First-principles data

HSE06@PBE predicts that Ba2BiSbO6 in R-3 (+1.6% biaxial strain in the (10-10) plane, other dimensions held) has a calculated energy band gap of 2.83 eV.
HSE06@PBE gives Al3AsSb2 in Cm a calculated energy band gap of 1.41 eV.
PBEsol gives InP3O9 in Cc (-1% biaxial strain in the (001) plane) a calculated energy band gap of 4.74 eV. In experiments on unstrained InP3O9 (phase not stated), the band gap is 5.6 eV.
r²SCAN predicts that LaYAl2O6 in I-42m has a calculated energy band gap of 4.22 eV.
optB88-vdW gives MnCoPtNi5 in Pmmm (-1.5% biaxial strain in the (001) plane) a calculated energy band gap of 0.00 eV.
MS2 predicts that L11 CoPt in R-3m (no spin) has a calculated energy band gap of 0.00 eV. In the lab, CoPt (P4/mmm) shows a band gap of 0 eV (metallic, no gap).
GW (G0W0@PBE) predicts that Ge3ZrO8 in P-4m2 has a calculated energy band gap of 2.99 eV.
PBE gives SrLa2Hf3O9 in P-3m1 (same cell size and shape as SrLa2Ti3O9) a calculated energy band gap of 0.00 eV.
HSE06@PBE gives SnZnO2 in Pm a calculated energy band gap of 1.62 eV.
PBE predicts that CoMnP in P-62m (started as P-62m) has a calculated energy band gap of 0.00 eV.
HSE06 predicts that ZrSiO4 in F-43m (same cell size and shape as TiSiO4) has a calculated energy band gap of 6.55 eV. Experiment gives unstrained ZrSiO4 (amorphous) a band gap of 6.0 eV.
LDA+SOC gives ordered GeS0.125Se0.875 in Pm a calculated energy band gap of 0.59 eV.